{"formula": "TaPt2", "sg": "Cmcm, orthorhombic", "case": "+3% shear strain between [001] and [100]", "xc": "DFT (r2SCAN)", "lowest Γ-point phonon frequency excluding acoustic modes (imaginary reported as negative) [cm⁻¹]": 50.30}
{"formula": "Zn4GaSi", "sg": "Pmmm, orthorhombic", "case": "on the lattice of Zn4GaAl", "xc": "DFT (LDA)", "calculated band-gap energy [eV]": 0.00}
{"formula": "RuW2N3", "sg": "R32, rhombohedral", "xc": "OFR2", "cell volume per atom [Å^3/atom]": 10.1}
{"formula": "Cu3GeS4", "sg": "I-42m, tetragonal", "case": "on the lattice of Ag3GeS4", "xc": "DFT (r2SCAN)", "remark": "doubtful", "300 K lattice-scattering resistivity in the basal plane [μΩ-cm]": 121.2, "phonon-limited resistivity along the c axis at 300 K [μΩ-cm]": 135.3, "EPC constant λ": 0.604, "mean free path of electrons at 300 K [nm]": 2.511}
{"formula": "NaAlHfO4", "sg": "I-4", "xc": "DFT (r2SCAN)", "remark": "without LO-TO splitting", "highest-frequency Γ mode without LO–TO splitting [cm⁻¹]": 853}
{"formula": "Al8Ge", "sg": "I4/mmm", "xc": "PET-MAD-S 1.6 (machine-learned potential)", "cell volume per atom [Å^3/atom]": 16.2}
{"formula": "SrBi2O4", "sg": "C2/m", "case": "-1.5% biaxial strain in the (100) plane", "xc": "PET-OMAD-S+D3(BJ) (machine-learned potential)", "remark": "without LO-TO splitting", "highest-frequency Γ mode without LO–TO splitting [cm⁻¹]": 647}
{"formula": "Sc2GaN3", "sg": "C2/m, monoclinic", "xc": "DFT (PBEsol)", "average Ga-site bond length (6 nearest neighbors) [Å]": 2.172}